Computed values

| Formula | Symmetry | System | Functional | Remark | Result |
|---|---|---|---|---|---|
| Nb3ReSe8 | - | freestanding sheet | GGA-PBEsol | - | density of states within about 0.4 eV of the Fermi level 0.448 states/eV per atom; spin polarisation near the Fermi level 0.43 %; largest spin moment on one atom 0.036 μB |
| Al8Hf3Ti | No. 160 | Zr_Ti, 1 in 4 | r²SCAN | - | substitution energy -0.7 eV |
| GeMnNi4 | No. 12 | - | PET-OMat-S (machine-learned potential) | - | energy of formation -0.2 eV/atom |
| LaSn | No. 11 | - | HSE | - | bulk modulus 61 GPa |
| CuMoO4-III | P-1 | Sb substituting for Cu, 1 in 4 | BEEF-vdW | not the ground state | net spin moment of the cell 0.001 μB; largest spin moment on one atom 0.000 μB |
| Al7InN8 | No. 6 | O_N (site 2 of 8), 1 in 16 | r²SCAN+D3(BJ) | doubtful: it includes the strain energy of another functional's geometry | substitution energy 0.0 eV |
| half-Heusler BiNiZr | - | Pt_Ni, 1 in 8 | PBEsol+DMFT | - | largest lasting moment of a d shell in the paramagnet 0.038 μB; largest instantaneous moment of a d shell 0.974 μB |
| Cu5Ni6Ta(001) surface | No. 10 | 18.4 Å film | HSE | - | density of states within about 0.2 eV of the Fermi level 0.309 states/eV per atom |
| Zr3Se | I-4 | (110) surface, 7.8 Å film | GGA-PBEsol | - | density of states within about 0.2 eV of the Fermi level 1.065 states/eV per atom |
| CaLa2Ni2(100) surface | No. 65 | 4.1 Å film | GGA-PBEsol | - | density of states within about 0.2 eV of the Fermi level 0.890 states/eV per atom |
| Mg5Pd4Sn | P4/mmm | - | r²SCAN | - | volume 17 Å³/atom |
| Ag3Au13 | No. 38 | Cu_Ag (next to 2 Ag and 10 Au), 1 in 6 | r²SCAN+SOC | doubtful: it includes the strain energy of another functional's geometry | substitution energy 0.2 eV |